DFT results

| Crystal | Symmetry | Case | Functional | Remark | Frequency of resonant phonon scattering [THz] |
|---|---|---|---|---|---|
| 3C-SiC | F-43m | F on C's site, charge +1, F relaxed off the site | r2SCAN + T-matrix | not checked against measurements; the defect's scattering is probably a little low; a weak resonance can come from the cell's size; its structure depends on the supercell's size | 5.3 |